amorphous phase of InGaZnO4 (3 K/ps quench), O atom (bonded to 1 Ga and 2 Zn at 1.82 to 1.96 Å), defect-free, melt-quenched sample 7 | r2SCAN with semicore states (remark: such values missed their lab check; a learned potential made the glass) | oxygen-17 quadrupolar coupling C_Q: 5.23 MHz